Simulation summary

* zinc-blende GaSb (F-43m), +2.4% (111) biaxial strain, out-of-plane dimension fixed: DFT (PBEsol) elastic strain energy 10.56 meV atom⁻¹, average in-plane stress (tensile positive) 2.740 GPa
* sodium thallium chloride Na2TlCl3 (Immm): MACE-MPA-0 (machine-learned potential) modulus of rigidity (Hill average) 7.85 GPa, Hill-averaged Young's modulus 20.83 GPa, Voigt-Reuss-Hill Poisson ratio ν_VRH 0.326, polycrystalline longitudinal sound velocity 2.932 km/s, transverse sound velocity vt of the polycrystalline aggregate 1.490 km/s, ΘD (elastic) 163.9 K
* B4 ZnO, -2.4% equibiaxial strain in (10-10): DFT-LDA wavenumber of the lowest-lying optical phonon at the Brillouin zone centre (negative if imaginary) 79.44 1/cm
* Hf-Zr-V-Ni compound HfZrVNi (P4mm): r2SCAN meta-GGA average DOS within approximately ±0.4 eV of the Fermi level 0.879 states/eV per atom, electron spin polarization in an energy window around EF -30.05 %, largest normal-mode wavenumber at the simulation cell's Brillouin-zone center 216.3 1/cm, largest local spin magnetic moment μ_spin 2.027 μB
* NbTiGe (I4/mmm): HSE06 hybrid DFT volume per atom 16.2 Å3/atom
* ZrMnPt (P4/nmm): r2SCAN meta-GGA (remark: not the ground state) net magnetization 1.52 Bohr magnetons per atom
* NaBa2SbO (P4/mmm): DFT (PBEsol) volume per atom 27.7 Å3/atom
* Rb2TlSbO4 (Imm2): DFT (PBEsol) wavenumber of the lowest-lying optical phonon at the Brillouin zone centre (negative if imaginary) -64.94 1/cm, average electronic part of the relative permittivity 3.677, isotropically averaged refractive index n(λ → ∞) 1.917